Simulation summary

GW (G₀W₀@PBEsol) run on GeO₄Ti (space group I4̄m2, No. 119), superlattice with 1/1 periodicity finished: calculated band gap E_g = 4.4 eV
PBE run on AgAuBa₂Bi₂ (space group P6̄m2, No. 187), superlattice with 1/1 periodicity finished: calculated band gap E_g = 0.0 eV